Computed values

When HfCl4 adsorbed on aminated monoclinic HfO2(001), with 3.8 bridging NH2 and 3.8 bridging OH per nm² (coverage 0.95 per nm², intact) is calculated with r2SCAN+rVV10 (remark: the surface is metastable, as it has a lower form), the shortest bond from adsorbate Cl to surface Hf is 2.89 Å, the shortest bond from adsorbate Hf to surface N is 2.59 Å, the shortest bond from adsorbate Hf to surface O is 2.05 Å, the closest H···Cl hydrogen-bonding contact, surface N-H as donor is 2.28 Å and the largest change in hafnium-chlorine bond length on adsorption is 0.184 Å.